Calculated properties

Calculations on Au2CuSn3 (P-3m1) (-1% uniaxial strain along [1-100]) with r2SCAN yield a density of states N(E) averaged over approximately E$_F$ ± 0.4 eV of 0.323 states/eV per atom.
Calculations on NbTi$_3$O$_8$ (P2/m) (+4.5% shear, axes [010] and [001]) with PBE (remark: doubtful) yield a density of states N(E) averaged over approximately E$_F$ ± 0.4 eV of 0.341 states/eV per atom.